Simulation summary

## TaRh3 in P63/mmc
TM results
density of states within about 0.2 eV of the Fermi level: 0.661 states/eV per atom

## MgAu2Ga in P63/mmc, hexagonal, biaxially strained by +1.5% in the (11-20) plane
AM05 results
density of states within about 0.2 eV of the Fermi level: 0.215 states/eV per atom

## Ba2RhPdSn4 in Amm2, orthorhombic, at p = 3 GPa
DFT-PBEsol results
density of states within about 0.2 eV of the Fermi level: 0.428 states/eV per atom

## LaIrGa2 in Cmcm, orthorhombic
DFT-PBEsol results
density of states within about 0.2 eV of the Fermi level: 0.691 states/eV per atom